Cleavage through a sheet of Ti on Mo sites in the (001) plane of MoSi2 in I4/mmm (C11b structure, 2.44 Ti per nm² or 1 per 4 primitive cells of the plane, neutral cell, cut between atomic planes 1.33 Å apart, with Si outermost on both sides) was studied in RPBE on rescaled r²SCAN geometries (remark: not checked against measurements), where its change in the relaxed work of separation per Ti atom (its segregation energy from the crystal to the new surface, negative if it embrittles) equals -0.78 eV, its relative change in the relaxed work of separation (from the pure crystal's) equals -6.9 % and its relaxed work of separation (both faces together) equals 4.05 J/m².